DFT results

## (0001)-oriented Ru3Mn surface (#194)
DFT (r2SCAN) results
work function: 4.80 eV

## Sr5Ge2N6 (#15)
hybrid DFT (HSE06) results
calculated lowest direct bandgap: 2.62 eV
calculated band gap with SOC: 2.51 eV

## Ta2Fe3Ge (P63/mmc)
r²SCAN+rVV10 results
elongation of the crystal's equilibrium form: 1.07
flatness of the equilibrium crystal shape: 1
surface area fraction of the dominant form on the equilibrium crystal shape: 30 %
area-weighted mean surface energy from the Wulff construction: 2.914 J/m^2
E_f of a 5 nm nanoparticle: 0.042 eV/atom
equilibrium crystal shape (ECS) sphericity Ψ: 0.98

## MoIn31Te16Se32 (#8)
r²SCAN+rVV10 results
remark: the magnetic order is undecided
site magnetic moment (max.): 1.92 Bohr magnetons
magnetization: 0.01 T
min(E_non-FM) − E_FM: 0.0 meV per magnetic atom

## Ti3Hf2N4 (#164), selenium at an interstitial site
DFT (r2SCAN) results
binding energy of a single interstitial Se atom: -1.29 eV
relaxation volume Ω_rel of an interstitial selenium atom: 19.8 Å^3
Se-induced change in net cell magnetic moment (one atom added): 0.00 Bohr magnetons

## Ga3CuSc2 (#25)
DFT (r2SCAN) results
elongation of the crystal's equilibrium form: 1.02
flatness of the equilibrium crystal shape: 1.25
area-weighted mean surface energy from the Wulff construction: 1.307 J/m^2
E_f of a 5 nm nanoparticle: -0.419 eV/atom
equilibrium crystal shape (ECS) sphericity Ψ: 0.93

## PbTi2O5 (Pmmn)
G0W0 from r²SCAN (with r²SCAN's spin-orbit coupling added) results
minimum vertical band gap from one-shot GW with spin-orbit coupling: 4.55 eV
calculated ΔE_g (direct minus fundamental, SOC-corrected G0W0): 0.18 eV

## Cu15Ge4 (#220)
DFT-PBEsol results
net spin moment: 0.00 μ_B/atom

## (130)-oriented NiW3B3 surface (#63)
RPBE results
remark: on (130), O next to W, H to Ni and W
RPBE activation energy for H2O dissociation from the gas phase: 0.21 eV
dissociation barrier of adsorbed H2O (RPBE): 0.68 eV
DFT-RPBE transition state energy for dissociative chemisorption of H2O: 0.214 eV
final-state energy E_FS for H2O dissociation (adjacent fragments, RPBE): -0.82 eV

## SnCd2GeAs4 (#82), magnesium at an interstitial site
a hydrogen-like model (on r²SCAN+rVV10's band mass) results
remark: a hydrogen-like estimate
donor ionisation energy (E_C − E_D): 0.00 eV
deepest defect level measured from the nearest band edge: 0.01 eV

## (001)-oriented Ge5Te4Se surface (#139)
r²SCAN+rVV10 results
remark: perhaps lowered by a distortion
specific surface energy: 0.35 J/m^2

## Cu8HfMg3 (#156), hydrogen at an interstitial site
revTPSS results
H-induced change in net cell magnetic moment (one atom added): 0.00 Bohr magnetons